Simulation summary

- a shorted capacitor of polar (Pca21) Hf0.5Zr0.5O2 (001) between N-ended TiN(111) electrodes, 8 cation planes thick, ordered alloy, rock-salt TiN strained to fit the film, abrupt single-domain model, polarization counted from cubic fluorite, with 1 O removed for each outermost cation at its top interface, polarized toward the top interface: TASK on r2SCAN+rVV10 geometries (remark: the same calculation in HSE06 missed its lab check; an electrode reconstructed) electron SBH at the interface on the tail side of the polarization vector 1.72 eV, electron barrier height for polarization directed toward the interface 0.74 eV, depth of the valence-band maximum below the electrode Fermi level (P away from the interface) 3.57 eV, hole barrier height for polarization directed toward the interface 4.55 eV
- monoclinic HfO2 (space group P21/c), C–Ti complex (C_O–Ti_Hf), charge +1, spin 1/2, on the O site with 3 Hf at a mean 2.08 Å, about C1 symmetry, nucleus: Hf with 7 O at 2.02 to 2.34 Å, 3.12 Å from the atom with the most spin: DD-PBE0 on HSE06 geometries (remark: this charge is never the stable one) integrated spin magnetization in the atom's Voronoi volume 0.015 electrons
- amorphous Al2O3 with 7.2 OH per nm², C atom (bonded to O and 3 C; one of 4 alike) of intact adsorbed Hf(OtBu)4, coverage 0.45 per nm²: PBEsol ΔSCF on r2SCAN+rVV10 geometries (remark: its lab check passed, but had no case like this; one small patch, and a learned potential made the glass; the surface is metastable, as it has a lower form; partly dissociated, with a bond stretched by over 18%; a bond of the surface opens) binding energy Eb of the carbon 1s level with respect to the vacuum level of the surface without adsorbates (calibrated to one measured line) 291.44 eV
- the aqueous cleavage of the Si-N bond of Si(NH2)2(OH)-NHSiH3 (a cluster model of silicon nitride) by F⁻, 4 further explicit waters, etchant at 1 mol/L, an alternative to the lowest path found, associative path: ωB97M-V/C-PCM//B3LYP-D4 (remark: this method missed its lab check; ωB97M-V's Si-N barriers are far below those from measured etch rates) Gibbs energy of activation at 25 °C taken as the largest increase from the reactants or any preceding minimum 93.1 kJ mol⁻¹
- amorphous In-Ga-Zn oxide (In:Ga:Zn = 2:3:1), In atom (bonded to 5 O at 2.05 to 2.24 Å), defect-free, quenched sample 4: r2SCAN with semicore states (remark: such values missed their lab check, which had only other elements; a learned potential made the glass) nuclear quadrupole interaction constant C_Q(¹¹⁵In) 144 MHz
- the reaction RhCl3* + Si* → RhCl2* + SiCl* on Rh(111) precovered with 9.9 Si per nm², 1.01 nm² cell: RPBE//rev-vdW-DF2 (remark: the clean surface's value is doubtful) transition-state destabilisation relative to the clean surface, both energies referenced to the gas (positive = less stable) -0.89 eV
- antiferroelectric PbZrO3, Mn-for-Zr substitution (Mn_Zr): r2SCAN with HSE06 band edges (remark: a further charge may be stable; this method missed its lab check) lowest charge state that is stable -2 e
- clean GaAs(111)B-(2×2) surface, reaction CBr4(g) → CBr3* + Br* (dissociative adsorption) at two atoms of one trimer (bare As and bare As), 1.66 nm² surface cell: transition-state theory on HSE06-D3(BJ)//r2SCAN+rVV10 (remark: r2SCAN+rVV10 missed its lab check on barriers; a structure isn't fully relaxed; the path was followed in a higher electronic state; this method's largest rise lies between other states) log₁₀ of the rate of crossing the barrier from the gas, per free site, in s⁻¹, at p = 1 Torr and T = 400 °C -4.0, log₁₀ of the rate of crossing the barrier from the gas, per free site, in s⁻¹, at p = 1 Torr and T = 550 °C -2.8, log₁₀ of the rate of crossing the barrier from the gas, per free site, in s⁻¹, at p = 1 Torr and T = 700 °C -2.0, log₁₀ of the first-order rate constant for reaction from the adsorbed state, in s⁻¹, at 400 °C 2.3, log₁₀ of the first-order rate constant for reaction from the adsorbed state, in s⁻¹, at 550 °C 4.3, log₁₀ of the first-order rate constant for reaction from the adsorbed state, in s⁻¹, at 700 °C 5.7
- single Sn atom adsorbed at a close-packed step of Ni(100): transition-state theory on r2SCAN+rVV10 with RPBE's prefactor (remark: this method missed its lab check on barriers) rate constant k(25 °C) per path for hops along the step's lower edge 630000 s⁻¹, rate constant k(100 °C) per path for hops along the step's lower edge 1.3e+07 s⁻¹, rate constant k(250 °C) per path for hops along the step's lower edge 4e+08 s⁻¹, rate constant k(400 °C) per path for hops along the step's lower edge 2.7e+09 s⁻¹
- an O vacancy near the interface of amorphous SiO2 on β-Ga2O3(-201), 1.7 Å into the β-Ga2O3 from interface 1, at a site bonded to 3 Ga, Fermi level at the VBM of β-Ga2O3, against O2 molecules: HSE06 (remark: one site in one model; a nearby site is lower; a lower state of another sort isn't counted; not converged with the cell's size; not checked against measurements) ΔEf, charge state +2 -2.02 eV
- low quartz (SiO2), As–Ga complex (As_Si–Ga_Si), global-minimum configuration found for each charge state: HSE06 (remark: the pair may not be bound; not checked against measurements) hydrostatic strain-induced shift in formation energy for charge state q = -2 at ΔV/V = -1.5%, with EF at the valence band maximum 75 meV, hydrostatic strain-induced shift in formation energy for charge state q = -2 at ΔV/V = +1.5%, with EF at the valence band maximum -73 meV, ΔE_form (-2% biaxial strain, (001) plane, q = -2, EF at VBM) 121 meV, ΔE_form (+2% biaxial strain, (001) plane, q = -2, EF at VBM) -126 meV, strain-induced shift in formation energy for the lowest-energy defect orientation, uniaxial stress along [100], -1% strain, q = -2, EF = E_VBM 6 meV, strain-induced shift in formation energy for the lowest-energy defect orientation, uniaxial stress along [100], +1% strain, q = -2, EF = E_VBM -60 meV
- m-ZrO2, N–Ti complex (N_O–Ti_Zr), charge state +3, at the O site coordinated by 3 Zr at 2.05–2.16 Å: r²SCAN (remark: such values missed their lab check, which had only other elements) Zr 3d XPS binding energy shift from the pristine host (initial-state approximation, one atom 2.9 Å away from the defect center) 0.58 eV, Zr 3d XPS binding energy shift from the pristine host (initial-state approximation, one atom 3.0 Å away from the defect center) 0.58 eV, Zr 3d XPS binding energy shift from the pristine host (initial-state approximation, one atom 3.3 Å away from the defect center) 0.78 eV
- gaseous ZrCl3(hmds), name: (bis(trimethylsilyl)amido)trichlorozirconium: binary-encounter-Bethe (BEB) theory on Hartree-Fock orbitals with an ωB97M-V threshold (remark: not checked against measurements) total electron impact ionisation cross-section at 70 eV 36.5 Å², total electron impact ionisation cross-section at 100 eV 35.4 Å², total electron impact ionisation cross-section at 200 eV 27.8 Å², total electron impact ionisation cross-section at 500 eV 16.2 Å², total electron impact ionisation cross-section at 1000 eV 9.75 Å²
- tetragonal SrTiO3, Tc-for-Ti substitution (Tc_Ti), total magnetic moment 3 μB for q = 0 and 2 μB for q = -1: HSE06 (remark: depends on the cell's size; may include a distortion of the host itself; such barriers missed their lab check, and real ones can be far lower) ΔEb for electron capture, q = 0 (classical, from potential energy curves along the configuration coordinate) 0.12 eV
- tetragonal (P42/nmc) phase of Hf0.5Zr0.5O2 doped with Zn on 3.12% of cation sites, with 1.56% of the O sites vacant for charge compensation, coherent with the (111) plane of the polar phase at +2% biaxial strain, in its own most stable orientation, one SQS supercell (Zr16Hf15ZnO63): LDA (remark: the same calculation in r2SCAN+rVV10 missed its lab check; the tetragonal cell is distorted, and is tetragonal only on average) mean static k value at fixed strain 31.1, out-of-plane static dielectric constant (constant strain, fourfold axis ~55° from the surface normal) 26.6, minimum principal static dielectric constant (clamped, constant strain) 20.7, median principal value of the static relative permittivity tensor, constant strain 32.4, largest principal static εr at constant strain 40.2
- interstitial H near the Al2O3/In-terminated InAs(001) interface, 7.1 Å into the InAs from interface 1, the upper cation-terminated (001) face of InAs against Al2O3, bonded to 1 As at charge +1, bonded to 1 In at charge -1, Fermi level at the VBM of InAs, against H2 molecules: HSE06 (remark: one site in one model; its depth differs with its charge; not checked against measurements) ΔEf, charge state -1 2.28 eV